Calculated properties

compound  space group  system  method  remark  result
SbIn2As3  P-6m2  -  WC  -  density of states N(E) averaged over approximately EF ± 0.4 eV 0.391 states/eV per atom
MgAl3  Cmmm  -  DFT (r2SCAN)  doubtful: the k-mesh, or the interpolation on it, may be too coarse  density of states N(E) averaged over approximately EF ± 0.4 eV 0.325 states/eV per atom
WMoGe2Si2  P4mm  Ga substituting for Ge (next to 1 Mo, 5 Si and 4 W), 6.25% Ga  DFT (PBEsol)  -  density of states N(E) averaged over approximately EF ± 0.4 eV 0.197 states/eV per atom
RhIr3O8  Cmmm  neutral rhodium-on-iridium antisite defect (RhIr) (site 1 of 2), 24-atom simulation cell  RPBE  -  density of states N(E) averaged over approximately EF ± 0.4 eV 0.477 states/eV per atom
Si2GeC  P63mc  -  DFT (PBE)  -  density of states N(E) averaged over approximately EF ± 0.4 eV 0.193 states/eV per atom
Hf6Al2CN  C2/m  -  DFT (r2SCAN)  -  density of states N(E) averaged over approximately EF ± 0.4 eV 0.478 states/eV per atom; ω_max(Γ) of the simulation cell 599.8 cm-1; energy relative to the composition-weighted average of Hf3AlN and Hf3AlC in their Cmcm forms -0.245 meV per atom
NbWSe3S  Cm  -  GFN1-xTB (tight binding)  -  density of states N(E) averaged over approximately EF ± 0.4 eV 0.549 states/eV per atom; ω_max(Γ) of the simulation cell 369.9 cm-1; energy relative to the composition-weighted average of NbWS4 and NbWSe4 in their Pm forms -22.66 meV per atom
TiMoS4  P-6m2  -  r²SCAN+rVV10  doubtful  density of states N(E) averaged over approximately EF ± 0.4 eV 0.170 states/eV per atom
Ag6InSn  P4/mmm  -  DFT (PBEsol)  -  density of states N(E) averaged over approximately EF ± 0.4 eV 0.309 states/eV per atom
InNbSe2Te2  P2/m  I substituting for Te, 25% I  DFT (r2SCAN)  -  density of states N(E) averaged over approximately EF ± 0.4 eV 0.381 states/eV per atom
WRh3  P6_3/mmc  with +1% equibiaxial strain applied parallel to (0001)  AM05  -  density of states N(E) averaged over approximately EF ± 0.4 eV 0.731 states/eV per atom
Si5C2Ge2Sn  R3m  -  DFT (r2SCAN)  -  density of states N(E) averaged over approximately EF ± 0.4 eV 0.192 states/eV per atom
TiW2ReS8  Pmm2  -  PBE+D3(BJ)  -  density of states N(E) averaged over approximately EF ± 0.4 eV 0.401 states/eV per atom
HfZr2CN2  P3m1  -  vdW-DF-C09  -  density of states N(E) averaged over approximately EF ± 0.4 eV 0.278 states/eV per atom
Pt4Bi3Sb5  R3  -  DFT (PBE)  -  density of states N(E) averaged over approximately EF ± 0.4 eV 0.290 states/eV per atom; energy relative to the composition-weighted average of PtBi2 and PtSb2 in their Pa-3 forms 9.960 meV per atom
Ta5B6  Cmmm  nitrogen substitutional on boron (NB) (site 3 of 3), with 16.7% nitrogen  DFT (r2SCAN)  -  density of states N(E) averaged over approximately EF ± 0.4 eV 0.256 states/eV per atom
Mn2SeTe  P-6m2  Sb substituting for Se, 1 in 9  DFT (PBEsol)  doubtful: the average over energy may be far from the value at the Fermi level itself, and can even change the other way  density of states N(E) averaged over approximately EF ± 0.4 eV 0.420 states/eV per atom
orthorhombic PdSe2  Pbca  neutral Pd-on-Se antisite, 24-atom cell  DFT (r2SCAN)  doubtful: the average over energy may be far from the value at the Fermi level itself, and can even change the other way  density of states N(E) averaged over approximately EF ± 0.4 eV 0.596 states/eV per atom
Ni3GeSi2  Pmmn  -  PW91  -  density of states N(E) averaged over approximately EF ± 0.4 eV 0.308 states/eV per atom
TiTaCN  R3m  antimony substitutional on tantalum (SbTa), 1 out of 7  rev-vdW-DF2  -  density of states N(E) averaged over approximately EF ± 0.4 eV 0.317 states/eV per atom
InMnO3  P6_3/mmc  tin substitutional on manganese (SnMn), with 12.5% tin  DFT (PBEsol)  not the ground state  density of states N(E) averaged over approximately EF ± 0.4 eV 0.172 states/eV per atom; spin polarization near the Fermi level 35.45 %; net spin magnetic moment per cell 28.01 μ_B; maximum spin magnetic moment on a single atom 3.286 μ_B
D03 Fe3Al  -  neutral iron vacancy (VFe) (next to 8 Fe), 32-atom simulation cell  DFT (PBE)  -  density of states N(E) averaged over approximately EF ± 0.4 eV 0.883 states/eV per atom; spin polarization near the Fermi level -38.76 %; net spin magnetic moment per cell 46.92 μ_B; maximum spin magnetic moment on a single atom 2.464 μ_B
CV2  P-3m1  neutral carbon vacancy (Vac_{C}), 27-atom simulation cell  rev-vdW-DF2  -  density of states N(E) averaged over approximately EF ± 0.4 eV 0.756 states/eV per atom
Fe  I4/mmm  nickel on a lattice site (NiFe), 12.5% Ni-doped, under +3% (001) epitaxial strain  DFT (LDA)  -  density of states N(E) averaged over approximately EF ± 0.4 eV 1.112 states/eV per atom; spin polarization near the Fermi level -11.85 %; net spin magnetic moment per cell 17.42 μ_B; maximum spin magnetic moment on a single atom 2.466 μ_B
W3MoSi8  C2/m  -  DFT (PBEsol)  -  density of states N(E) averaged over approximately EF ± 0.4 eV 0.121 states/eV per atom
Co2NiSi6  P-3m1  aluminum substitutional on cobalt (AlCo), with 12.5% aluminum  WC  -  density of states N(E) averaged over approximately EF ± 0.4 eV 0.247 states/eV per atom
V3Al3Bi2Sb  C2  -  DFT (PBE)  -  density of states N(E) averaged over approximately EF ± 0.4 eV 0.617 states/eV per atom; spin polarization near the Fermi level 11.19 %; maximum spin magnetic moment on a single atom 0.681 μ_B; energy relative to the composition-weighted average of VAlBi and VAlSb in their P3112 forms 6.788 meV per atom
L12 ThRh3  -  neutral thorium-on-rhodium antisite defect (ThRh), 32-atom simulation cell  r²SCAN+D3(BJ)  -  density of states N(E) averaged over approximately EF ± 0.4 eV 0.762 states/eV per atom
Mg2Pb  Fm-3m  aluminum substitutional on lead (AlPb), with 6.25% aluminum  DFT (PBE)  doubtful  density of states N(E) averaged over approximately EF ± 0.4 eV 0.167 states/eV per atom
ζ′-Au5Sn  -  -  DFT (LDA)  doubtful  density of states N(E) averaged over approximately EF ± 0.4 eV 0.271 states/eV per atom
A15 Mo3Ir  -  -  revPBE  -  density of states N(E) averaged over approximately EF ± 0.4 eV 1.120 states/eV per atom
TiWN  Cm  -  revTPSS  -  density of states N(E) averaged over approximately EF ± 0.4 eV 0.393 states/eV per atom